{"compound": "vacancy of O at the head-to-tail 90° domain wall on (011) in polar orthorhombic (Pca21) Hf0.5Zr0.5O2", "system": "a twin that exchanges b and c, by the operation (a,c,b), cations ordered in planes that alternate along a, charge 0, defect at (0.25, 0.75, 0.75) of the non-polar parent's cell, 3-fold O site, one defect per 75 Å² of wall", "method": "PBEsol on r2SCAN+rVV10 geometries", "remark": "not checked against measurements", "absolute energy difference between the two domains [eV]": 0.001}
{"compound": "V_O point defect at the 180° DW on (010) in o-HfO2 (Pca2_1)", "system": "with the tetragonal pattern kept and the polar layers in register, at +1% biaxial strain across the polar axis, charge +2, defect at (0.25, 0.75, 0.25) of the non-polar parent's cell, 3-fold O site, one defect per 53 Å² of wall", "method": "HSE06 on r2SCAN+rVV10 geometries", "remark": "not checked against measurements; uncorrected for its images' field, which can attract the wall", "absolute energy difference between the two domains [eV]": 0.022}